Simulation summary

SCAN gives Ba₂PtCu (P2₁/m) (remark: doubtful: it includes the strain energy of another functional's geometry) an energy difference ΔE with respect to the R3m phase of 15.92 meV per atom.